formula  symmetry  method  remark  result
BaCrMoTe4  P1  r²SCAN  the magnetic order is undecided  largest site-resolved magnetic moment 3.36 Bohr magnetons; magnetic polarization J 0.15 T; modulus of the electron spin polarization P(E_F) 29 %; magnetic energy difference ΔE = E_other − E_FM (lowest-energy other order) 0.0 meV per magnetic atom
YVI5  P-1  r²SCAN+U+rVV10  the magnetic order is undecided  largest site-resolved magnetic moment 2.68 Bohr magnetons; magnetic polarization J 0.13 T; magnetic energy difference ΔE = E_other − E_FM (lowest-energy other order) 0.0 meV per magnetic atom
CoBe2  P6/mmm, no. 191  r²SCAN  -  largest site-resolved magnetic moment 1.18 Bohr magnetons; magnetic polarization J 0.00 T; modulus of the electron spin polarization P(E_F) 0.00 %; magnetic energy difference ΔE = E_other − E_FM (lowest-energy other order) -36 meV per magnetic atom
orthorhombic Ti3Sn  -  r²SCAN  -  largest site-resolved magnetic moment 0.95 Bohr magnetons; magnetic polarization J 0.00 T; modulus of the electron spin polarization P(E_F) 0.00 %; magnetic energy difference ΔE = E_other − E_FM (lowest-energy other order) -89 meV per magnetic atom
TlFeO(CO3)  Pnma, no. 62  HSE  -  largest site-resolved magnetic moment 3.87 Bohr magnetons; magnetic polarization J 0.00 T; magnetic energy difference ΔE = E_other − E_FM (lowest-energy other order) -100 meV per magnetic atom
Ba3Sr4Hf6V2Sb2O17  I4/mmm  r²SCAN  -  largest site-resolved magnetic moment 2.18 Bohr magnetons; magnetic polarization J 0.00 T; modulus of the electron spin polarization P(E_F) 0.00 %; magnetic energy difference ΔE = E_other − E_FM (lowest-energy other order) -257.8 meV per magnetic atom
NiW2O7  P1  r²SCAN+U+rVV10  -  largest site-resolved magnetic moment 1.68 Bohr magnetons; magnetic polarization J 0.00 T; magnetic energy difference ΔE = E_other − E_FM (lowest-energy other order) -7 meV per magnetic atom
Cm6NiTe2  P-62m, no. 189  r²SCAN  -  largest site-resolved magnetic moment 7.24 Bohr magnetons; magnetic polarization J 2.16 T; modulus of the electron spin polarization P(E_F) 5 %; magnetic energy difference ΔE = E_other − E_FM (lowest-energy other order) 19 meV per magnetic atom
SnNbSe4  P312, no. 149  r²SCAN+rVV10  the magnetic order is undecided  largest site-resolved magnetic moment 0.53 Bohr magnetons; magnetic polarization J 0.07 T; modulus of the electron spin polarization P(E_F) 52 %; magnetic energy difference ΔE = E_other − E_FM (lowest-energy other order) 0.0 meV per magnetic atom
V2Mn3C3  C2/m  r²SCAN  -  largest site-resolved magnetic moment 4.03 Bohr magnetons; magnetic polarization J 0.00 T; modulus of the electron spin polarization P(E_F) 0.00 %; magnetic energy difference ΔE = E_other − E_FM (lowest-energy other order) -51 meV per magnetic atom
BaFeSbSe4  P21/c, no. 14  r²SCAN  -  largest site-resolved magnetic moment 3.47 Bohr magnetons; magnetic polarization J 0.00 T; magnetic energy difference ΔE = E_other − E_FM (lowest-energy other order) -120.2 meV per magnetic atom
NaBa2Cu2O5  Immm, no. 71  r²SCAN+U  -  largest site-resolved magnetic moment 0.39 Bohr magnetons; magnetic polarization J 0.00 T; modulus of the electron spin polarization P(E_F) 0.00 %; magnetic energy difference ΔE = E_other − E_FM (lowest-energy other order) -18 meV per magnetic atom
Y4MnN5  P3m1, no. 156  r²SCAN  -  largest site-resolved magnetic moment 3.63 Bohr magnetons; magnetic polarization J 0.07 T; modulus of the electron spin polarization P(E_F) 46 %; magnetic energy difference ΔE = E_other − E_FM (lowest-energy other order) -237 meV per magnetic atom
Ni2MoO5  P-1, no. 2  r²SCAN+U  -  largest site-resolved magnetic moment 1.69 Bohr magnetons; magnetic polarization J 0.00 T; modulus of the electron spin polarization P(E_F) 38 %; magnetic energy difference ΔE = E_other − E_FM (lowest-energy other order) -53 meV per magnetic atom
Ti4V7Al  P-3m1  r²SCAN  -  largest site-resolved magnetic moment 2.16 Bohr magnetons; magnetic polarization J 0.02 T; modulus of the electron spin polarization P(E_F) 7 %
Ni2SnO5  C2/m, no. 12  r²SCAN+U+rVV10  -  largest site-resolved magnetic moment 1.63 Bohr magnetons; magnetic polarization J 0.00 T; magnetic energy difference ΔE = E_other − E_FM (lowest-energy other order) -4 meV per magnetic atom